Calculated properties

| compound | system | theory | remark | result |
|---|---|---|---|---|
| the reaction Ir(CH2CHCH2)(CO)3* + O* → Ir(CO)3* + CH2CH(CH2)O* on Ir(100) | - | harmonic transition-state theory on optB88-vdW//rev-vdW-DF2 | the same calculation in rev-vdW-DF2 missed its lab check on barriers; no saddle was found on the path | lg(kf/s⁻¹) at 200 °C, site-normalised, unit coverages -11.0; lg(kf/s⁻¹) at 300 °C, site-normalised, unit coverages -6.5; lg(kf/s⁻¹) at 400 °C, site-normalised, unit coverages -3.3; log10 of the reverse reaction rate per site in s⁻¹ at unit coverages and 300 °C -7.9 |
| reaction MoO2(acac)2* → MoO2(CH3C(O)CC(CH3)O)(acac)* + H* on Mo(110) precovered with 14.3 Al per nm² | 1.75 nm² cell, acac: acetylacetonate | harmonic transition-state theory on optB88-vdW//rev-vdW-DF2 | the same calculation in rev-vdW-DF2 missed its lab check on clean surfaces' barriers; the barrier may be too high, as the path starts above the reactants' lowest state; may be too fast, as any rise to the separated fragments isn't counted | log10(kf/s⁻¹) at 200 °C 3.2; log10(kf/s⁻¹) at 300 °C 5.0; log10(kf/s⁻¹) at 400 °C 6.3; log10 of the reactive sticking probability at 300 °C 0.0 |
| reaction NiCp2* + O* → Ni(Cp)* + cyclo[CH(O)CHCHCHCH]* on Ni(111) | - | harmonic transition-state theory on RPBE//rev-vdW-DF2 | the program warned about an electronic state; the path may rise further; a lower path, on which other bonds change too, may exist; only an estimate, as no saddle converged | lg(kf/s⁻¹) at 200 °C, site-normalised, unit coverages 9.1; lg(kf/s⁻¹) at 300 °C, site-normalised, unit coverages 9.7; lg(kf/s⁻¹) at 400 °C, site-normalised, unit coverages 10.1; log10 of the reverse reaction rate per site in s⁻¹ at unit coverages and 300 °C 7.2 |
| decomposition of surface-bound CHCHCHCHCH to surface-bound CHCHCCHCH and hydrogen adatom on Rh(100) | - | harmonic transition-state theory on r2SCAN+rVV10//rev-vdW-DF2 | the same calculation in rev-vdW-DF2 missed its lab check on barriers | log10(kf/s⁻¹) at 200 °C 12.5; log10(kf/s⁻¹) at 300 °C 12.6; log10(kf/s⁻¹) at 400 °C 12.7; log10 of the reverse reaction rate per site in s⁻¹ at unit coverages and 300 °C 7.4 |
| HCOOH(ads) → CHOH(ads) + O(ads) on chd-precovered (1.2 nm⁻²) Ru(10-15) | 1.69 nm² cell, chd: 1,3-cyclohexadiene | harmonic transition-state theory on optB88-vdW//rev-vdW-DF2 | the same calculation in rev-vdW-DF2 missed its lab check on clean surfaces' barriers | log10(kf/s⁻¹) at 200 °C 5.9; log10(kf/s⁻¹) at 300 °C 7.1; log10(kf/s⁻¹) at 400 °C 7.9; log10 of the reverse reaction rate per site in s⁻¹ at unit coverages and 300 °C -1.0 |
| step ScBr2* + H* -> ScBr* + HBr* over Sc/Si-terminated ScSi(010), axes c < a < b | - | harmonic transition-state theory on r2SCAN+rVV10//rev-vdW-DF2 | the same calculation in rev-vdW-DF2 missed its lab check on barriers; no saddle, and the path may rise further | lg(kf/s⁻¹) at 200 °C, site-normalised, unit coverages -24.4; lg(kf/s⁻¹) at 300 °C, site-normalised, unit coverages -17.7; lg(kf/s⁻¹) at 400 °C, site-normalised, unit coverages -12.9 |
| the reaction Si2H6* → 2 SiH3* on Ni/Si-terminated NiSi(111) precovered with 8.6 CO per nm² | 1.16 nm² cell | harmonic transition-state theory on rev-vdW-DF2 | this method missed its lab check on clean surfaces' barriers; the surface itself rearranges; the saddle has no imaginary mode on a rigid slab; the layer rearranges into a higher form than its reference, and a lower one may exist; DFT didn't follow the whole path | log10(kf/s⁻¹) at 200 °C -10.8; log10(kf/s⁻¹) at 300 °C -7.2; log10(kf/s⁻¹) at 400 °C -4.6 |
| AlH(CH3)2* → AlH(CH3)* + CH3* on Cl-precovered (6.6 nm⁻²) Al/Co-terminated CoAl(110) | slab cell with a surface area of 0.91 nm² | harmonic transition-state theory on RPBE//rev-vdW-DF2 | the barrier may be too high, as the path starts above the reactants' lowest state; further bonds break past the saddle | log10(kf/s⁻¹) at 200 °C 6.0; log10(kf/s⁻¹) at 300 °C 7.0; log10(kf/s⁻¹) at 400 °C 7.7; log10 γ (reaction probability per gas-phase collision with the surface, no blocking by the layer, 300 °C) -4.1 |